Formula  Space group  Case  Theory  Remark  Result
tetragonal Fe₂CuAl₃  P4/mmm, No. 123  +1.5% uniaxial strain along [110], other dimensions held  WC  -  mean density of states in a window of roughly ±0.2 eV centred on EF 0.819 states/eV per atom; spin polarization P close to the Fermi level -16.81 %; maximum spin magnetic moment on a single atom 0.107 Bohr magnetons
trigonal TlCdInI₆  P312, No. 149  -  MACE-MPA-0 (machine-learned potential)  -  compression modulus 10 GPa
tetragonal CoPtSi₄  P4/mmm, No. 123  at 9 GPa  DFT (LDA)  -  average volume per atom 13 Å^3/atom
hexagonal BaAgSn  P-6m2, No. 187  -  SevenNet-0 (machine-learned potential)  doubtful: it relaxed to a cell whose proportions differ from the given one's by over 8%  compression modulus 33 GPa